Compound  Symmetry  Functional  Remark  Result
HfIn<sub>2</sub>S<sub>3</sub>(10-1) surface  P2<sub>1</sub>/m  r2SCAN+rVV10  -  valence band maximum below the vacuum level 4.87 eV
La<sub>2</sub>O<sub>5</sub>Sr<sub>2</sub>  Cmce  r²SCAN  -  volume 15.9 Å3/atom
anti-Th3P4-type Bi<sub>3</sub>Tb<sub>4</sub>  -  r2SCAN+rVV10  4f moments left out  highest magnetic moment on any atom 0.31 Bohr magnetons; volume magnetization μ<sub>0M</sub> 0.15 T; magnitude of the spin polarization at the Fermi level 17 %; magnetic energy difference ΔE = E<sub>other</sub> − E<sub>FM</sub> (lowest-energy other order) 18 meV per magnetic atom
GaGe<sub>3</sub>Sr<sub>3</sub>  Imm2  r2SCAN, from the optical spectrum  -  free-carrier plasma energy 2.86 eV